First-principles data

Crystal & Space group & System & Theory & Calculated band gap [eV] & measured \\
\hline
Ti₂ZrMoC₄ & C2/m & - & LDA & 0.00 & - \\
orthorhombic MgSiN2 & Pna21 & on the lattice of MnSiN2 & mBJ & 5.73 & unstrained MgSiN2 (Pna21): band gap = 5.6 eV (X-ray emission and absorption) \\
AgBiO₂ & R3̄m & - & PBE0 & 2.51 & - \\
WMo₃STe₇ & Pm & - & r2SCAN+D3(BJ) & 0.00 & - \\
BaSr2Sn3O9 & P4/mmm & - & HSE06@PBE & 2.87 & - \\
HgZnSTe & P3m1 & - & WC & 0.00 & - \\
InGaP₂ & P3m1 & -3% strain along the [11̄00] axis, no transverse cell relaxation & HSE06@PBE & 1.32 & unstrained InGaP2 (phase not stated): band gap = 1.86 eV (lattice-matched to GaAs; varies with ordering) \\
zinc-blende GaAs & F4̄3m & - & HSE06 & 1.27 & band gap = 1.43 eV (zincblende) \\
AlBN₂ & Pmc2₁ & +2% strain applied along the [100] axis & HSE06@PBE & 5.69 & - \\
Ta2O5 & Pmmn & - & PBE & 2.30 & Ta2O5 (phase not stated): band gap = 3.85 eV (crystalline) \\
SrBiSe₂F & - & nanosheet, constrained to the SrBiS₂F lattice & PBEsol & 0.87 & - \\
brookite (TiO₂) & - & strained +3.6% in shear between [010] and [001] & LAK & 2.87 & unstrained TiO2 (brookite, Pbca): band gap = 3.2 eV (direct) \\